Simulation summary

yttrium(III) oxide (Y2O3) (P21/m, no. 11) ((010) in-plane biaxial strain of -0.75%) was studied in GLLB-SC, where its average electron effective mass equals 0.95 m₀.